Task: estimate the r2SCAN meta-GGA result for K3Mn2VO8 (P-3m1).
Answer: maximum atom-resolved spin moment 2.350 μ_B

Q: What does MACE-MPA-0 (machine-learned potential) give for Sc2SSe2 (#187)?
A: The incompressibility is 56 GPa.